Simulation summary

Crystal, System, Theory, Remark, "log10 r (r in s⁻¹ per free site), from the gas phase at 1 Torr and 400 °C", "log10 r (r in s⁻¹ per free site), from the gas phase at 1 Torr and 600 °C", "log10 r (r in s⁻¹ per free site), from the gas phase at 1 Torr and 800 °C", "log10 r (r in s⁻¹ per free site), from the gas phase at 1 Torr and 1000 °C", "log k (base 10, s⁻¹) referenced to the adsorbed state, T = 400 °C", "log k (base 10, s⁻¹) referenced to the adsorbed state, T = 600 °C"
"clean Si(001) 2×1 surface, four-dimer cell", "reaction SiH2Cl2(g) → SiHCl2* + H* (dissociative adsorption) at the two atoms of one dimer (bare Si and bare Si), 1.18 nm² cell", transition-state theory on r²SCAN+rVV10, this method missed its lab check on barriers; a barrierless path may exist, 1.9, 1.9, 1.9, 2.0, 10.1, 10.6